Simulation summary

Compound  System  Theory  Remark  Result
free-standing (101) slab of polar orthorhombic (Pca21) Hf$_{0.5}$Zr$_{0.5}$O$_{2}$ with 8 cation layers  polar axis: c, cation order: alternating Hf/Zr planes, cell: 1×2 (74 Å²), adsorbates per cell: 1 OH⁻ (positive face) and 1 H⁺ (negative face)  one-shot HSE06 on r2SCAN+rVV10 orbitals and geometries  not checked against measurements; includes the effect of the field from its faces' net charge; the bare film is only metastable  formation energy per pair of surface charges from the clean film and H$_{2}$O (negative when energetically favoured) -3.359 eV
antipolar Pbca HfO$_{2}$ (100) slab in vacuum (6 cation layers)  Miller indices referred to a 10.0 × 5.2 × 5.0 Å cell, 1 HF adsorbed per 26 Å² surface cell on each side  PBEsol on r2SCAN+rVV10 geometries  not checked against measurements; the bare film is only metastable  binding energy per adsorbed HF relative to the pristine film (negative for favorable binding) -2.305 eV
vacuum-separated ZrO$_{2}$ (001) slab containing 6 cation planes and constructed from the tetragonal structure (space group P42/nmc)  Miller indices referred to a 3.6 × 3.6 × 5.2 Å cell, 1 HF adsorbed per 26 Å² surface cell on each side  one-shot HSE06 on r2SCAN+rVV10 orbitals and geometries  not checked against measurements; the film left that phase as it relaxed, and what it became depends on the search; the bare film is only metastable  binding energy per adsorbed HF relative to the pristine film (negative for favorable binding) -2.152 eV